With r2SCAN, we obtain for the (1 0 1) surface of B19 PdTi (Pmma) (terminated by half a plane of Pd, with Pd beneath) a work function of 4.35 eV.

Calculations on the (111) surface of ScPtBi (F-43m) (ending in Sc over Pt) with r2SCAN yield a work function of 3.43 eV.

Calculations on the (0001) surface of LaCuSn (P63/mmc) (ending in La over CuSn) with r2SCAN yield a work function of 2.57 eV.

With r2SCAN, we obtain for the (10-10) surface of hexagonal Ni2CaSi (P6_3/mmc) (terminated by half a plane of Si, with CaNi2 beneath) a work function of 4.04 eV.

With r2SCAN, we obtain for the (0 1 1) surface of orthorhombic La5N4F (Immm) (La-terminated, with N beneath) a work function of 2.50 eV.

Calculations on the (1 1 1) surface of cubic CrGe (P2_13) (Ge-terminated, with 3 Cr beneath) with r2SCAN yield a work function of 4.45 eV.

Calculations on the (0001) surface of hexagonal Bi3Sr5 (P6_3/mcm) (terminated by half a plane of Sr, with Sr3Bi3 beneath) with r2SCAN+rVV10 yield a work function of 2.02 eV.

With r2SCAN, we obtain for the (11-20) surface of trigonal Ga3Fe2 (P-3m1) (Ga3Fe2-terminated, with Ga3Fe2 beneath) a work function of 4.62 eV.

Calculations on the (1 1 1) surface of D03 CoFe3 (Fm-3m) (terminated by half a plane of Fe, with Fe and Co beneath) with r2SCAN yield a work function of 3.99 eV.

Calculations on the (0001) surface of hexagonal Zn6Pr2Ge3 (P-62m) (Zn3Ge3-terminated, with Pr2Zn3 beneath) with r2SCAN yield a work function of 4.93 eV.

Calculations on the (2 1 0) surface of orthorhombic CoZrP (Pnma) (P-terminated, with Zr beneath) with r2SCAN yield a work function of 3.93 eV.

Calculations on the (0 0 1) surface of orthorhombic Sn8NiLa4 (Pmm2) (La-terminated, with Sn and Sn beneath) with r2SCAN yield a work function of 2.18 eV.

Calculations on the (0 0 1) surface of tetragonal CuHfGe2 (P4/nmm) (Hf-terminated, with Ge beneath) with r2SCAN yield a work function of 3.39 eV.

Calculations on the (1 0 3) surface of tetragonal ThGeSe (I4/mmm) (Ge-terminated, with Se beneath) with r2SCAN yield a work function of 4.36 eV.

With r2SCAN, we obtain for the (10-11) surface of hexagonal Cu2Pd3Ba (P6/mmm) (terminated by half a plane of Pd, with Cu beneath) a work function of 3.72 eV.

With r2SCAN, we obtain for the (1 3 1) surface of orthorhombic CoYGe2 (Cmcm) (Co-terminated, with Ge beneath) a work function of 4.13 eV.

Calculations on the (3 1 -1) surface of monoclinic Ga3Rh2Sc2 (C2/m) (Rh-terminated, with Sc beneath) with r2SCAN yield a work function of 3.92 eV.

Calculations on the (1 0 0) surface of A-site-ordered perovskite Ru4Cu3CaO12 (terminated by 2 O, with 2 O and 4 Ru beneath) with r2SCAN yield a work function of 4.80 eV.

With r2SCAN, we obtain for the (0 0 1) surface of monoclinic Sn2CoFe (P2/m) (CoSn-terminated, with Sn and 2 Fe beneath) a work function of 4.47 eV.

Calculations on the (11-20) surface of hexagonal Ir3ScB4 (P6_3/m) (terminated by half a plane of B, with Ir beneath) with r2SCAN yield a work function of 4.81 eV.

With r2SCAN, we obtain for the (100) surface of Y4Ge3 (I-43d) (ending in half a plane of Y over 2 Ge) a work function of 3.70 eV.

With r2SCAN+rVV10, we obtain for the (10-11) surface of trigonal Hg5TeSe4 (P3m1) (Hg-terminated, with Se, Hg, Hg and Se beneath) a work function of 5.56 eV.

With r2SCAN, we obtain for the (1 0 1) surface of tetragonal AgZr2 (I4/mmm) (Ag-terminated, with Zr beneath) a work function of 3.91 eV.

With r2SCAN, we obtain for the (1 1 0) surface of cubic Ga4Ru4Sr3 (I-43m) (Ru-terminated, with SrRu2Ga2 beneath) a work function of 3.47 eV.